Calculated properties

Within LDA, Ag3CoAl4 in P4/mmm is found to have a net magnetization of 0.03 μ_B/atom.